ThTeF2 (space group Pmmn) by HSE -> longest Te–X distance (X = first-shell neighbor) 3.703 Å
TeS (space group P1), under biaxial strain of -3% in the (001) plane by GGA-PBEsol -> longest Te–X distance (X = first-shell neighbor) 2.585 Å, strain perpendicular to the (001) plane 2.037 %
Zn6S2TeSe3 (space group P1), +1.5% uniaxial strain along [001] by r²SCAN -> longest Te–X distance (X = first-shell neighbor) 2.615 Å, avg. transverse strain ε_T -0.423 %
monoclinic arsenic telluride, under biaxial strain of +1% in the (001) plane by HSE06+D3 -> longest Te–X distance (X = first-shell neighbor) 3.275 Å, strain perpendicular to the (001) plane -0.746 %
NaLiAu2Pb2Te4 (space group P2), -2% axial strain in the [100] direction by HSE -> longest Te–X distance (X = first-shell neighbor) 2.587 Å, avg. transverse strain ε_T 0.909 %
Hf2PtSe3Te3 (space group Cm), -1% axial strain in the [010] direction by r2SCAN+D3(BJ) -> longest Te–X distance (X = first-shell neighbor) 2.943 Å, avg. transverse strain ε_T 0.280 %
Hg3ZnTe4 (space group Pm), -3.6% axial strain in the [100] direction by r²SCAN -> longest Te–X distance (X = first-shell neighbor) 2.861 Å, avg. transverse strain ε_T 0.993 %
BiSbTe3 (space group P2/m), P = 1 GPa by r2SCAN+D3(BJ) -> longest Te–X distance (X = first-shell neighbor) 3.209 Å, volume strain ε_V -3.043 %
CdMg3ZnS2Te3 (space group Cm), under biaxial strain of -0.8% in the (001) plane by r²SCAN -> longest Te–X distance (X = first-shell neighbor) 2.830 Å, strain perpendicular to the (001) plane 0.919 %
SrPb5Te6 (space group C2/m), P = 3 GPa by r²SCAN -> longest Te–X distance (X = first-shell neighbor) 3.249 Å, volume strain ε_V -6.190 %
PtTe5 (space group Cmmm), P = 1.5 GPa by r2SCAN+rVV10 -> longest Te–X distance (X = first-shell neighbor) 3.339 Å, volume strain ε_V -4.271 %
CdZnTe2 (space group Pmm2), under biaxial strain of +1% in the (001) plane by HSE -> longest Te–X distance (X = first-shell neighbor) 2.830 Å, strain perpendicular to the (001) plane -1.178 %
Ac2Lu2Te5S (space group Cm), -2.4% biaxial strain in the (010) plane by r²SCAN -> longest Te–X distance (X = first-shell neighbor) 3.531 Å, strain perpendicular to the (010) plane 1.610 %
Pb5SnTe6 (space group C2/m), under biaxial strain of +1.5% in the (100) plane by HSE -> longest Te–X distance (X = first-shell neighbor) 3.300 Å
Pt2Ge2TeS (space group P21), at 20 GPa by r²SCAN -> longest Te–X distance (X = first-shell neighbor) 2.541 Å, volume strain ε_V -10.93 %
Ge5SSeTe3 (space group Cm), under biaxial strain of -1% in the (001) plane by HSE (remark: doubtful: two programs disagree under PBEsol) -> longest Te–X distance (X = first-shell neighbor) 3.257 Å
Cu2HgGeSe2Te2 (space group Fmm2), +1.6% biaxial strain in the (010) plane by r²SCAN -> longest Te–X distance (X = first-shell neighbor) 2.803 Å, strain perpendicular to the (010) plane -1.145 %
SnGeSeTe (space group P2_1/m), +2% axial strain in the [010] direction by r2SCAN+rVV10 -> longest Te–X distance (X = first-shell neighbor) 2.935 Å, avg. transverse strain ε_T -0.761 %
Sc2HfTe4 (space group Cmmm), under biaxial strain of +2% in the (001) plane by r²SCAN -> longest Te–X distance (X = first-shell neighbor) 2.971 Å, strain perpendicular to the (001) plane -0.984 %
Mg5S3SeTe (space group Imm2) by r²SCAN -> longest Te–X distance (X = first-shell neighbor) 2.736 Å
Rb2Li2TeSe (space group Imma), +1% axial strain in the [001] direction by r²SCAN -> longest Te–X distance (X = first-shell neighbor) 2.897 Å, avg. transverse strain ε_T -0.247 %
Sn2PbGeSe2Te2 (space group Pm), +0.8% biaxial strain in the (001) plane by r2SCAN+rVV10 -> longest Te–X distance (X = first-shell neighbor) 3.667 Å, strain perpendicular to the (001) plane -0.332 %
CdZn2HgSeTe3 (space group Cm), under biaxial strain of +1% in the (001) plane by HSE -> longest Te–X distance (X = first-shell neighbor) 2.826 Å, strain perpendicular to the (001) plane -1.208 %
Sc4SbTe4 (space group C2/m), -2% uniaxial strain along [001] by r²SCAN -> longest Te–X distance (X = first-shell neighbor) 2.964 Å, avg. transverse strain ε_T 0.523 %
Sc4Se3STe2 (space group C2), under biaxial strain of +2% in the (010) plane by r²SCAN -> longest Te–X distance (X = first-shell neighbor) 2.945 Å, strain perpendicular to the (010) plane -1.490 %
TiPt2Se5Te (space group Cm), P = 6 GPa by r2SCAN+D3(BJ) -> longest Te–X distance (X = first-shell neighbor) 2.831 Å, volume strain ε_V -11.10 %